monoclinic Sn2Si3Ge5 (space group Cm, no. 8) (+1.2% isotropic strain within the (100) plane) was studied in PET-OMAD-S (machine-learned potential), where its average volume per atom equals 24 A^3/atom.
trigonal Ga2InBP4 (space group P3m1, no. 156) (ordered P3m1 structure with 10% unlike-atom pairs) was studied in PET-MAD-S 1.6 (machine-learned potential), where its average volume per atom equals 19 A^3/atom.
orthorhombic NbZrHfN3 (space group Imm2, no. 44) (+0.8% isotropic strain within the (001) plane) was studied in PBE, where its average volume per atom equals 12 A^3/atom.
orthorhombic ZrSr2O4 (space group Pbam, no. 55) (+0.5% isotropic strain within the (010) plane) was studied in rigid-ion Morse (force field), where its average volume per atom equals 16 A^3/atom.
cubic ScNa3I6 (space group Fm-3m, no. 225) was studied in PBE, where its average volume per atom equals 43 A^3/atom.
Within PBE, trigonal ZnCdSSe (space group P3m1, no. 156) (-1% isotropic strain within the (0001) plane) is found to have an average volume per atom of 24 A^3/atom.
cubic Rb3CsH4 (space group Pm-3m, no. 221) (+1.5% axial strain in the [110] direction) was studied in PET-OMat-S+D3(BJ) (machine-learned potential), where its average volume per atom equals 28 A^3/atom.
hexagonal RuHfN2 (space group P-6m2, no. 187) was studied in PBE, where its average volume per atom equals 11 A^3/atom.
trigonal Nb2MoN3 (space group P-3m1, no. 164) was studied in PET-OMat-S (machine-learned potential), where its average volume per atom equals 11 A^3/atom.
Within PBEsol, hexagonal Mo2W5N7 (space group P-6m2, no. 187) (-1% axial strain in the [0001] direction) is found to have an average volume per atom of 10 A^3/atom.
CoAg2 (space group Fm-3m) was studied in EAM (force field), where its average volume per atom equals 18 A^3/atom.
Within PBE, full-Heusler AlRu2Ta (under 5 GPa pressure) is found to have an average volume per atom of 14 A^3/atom.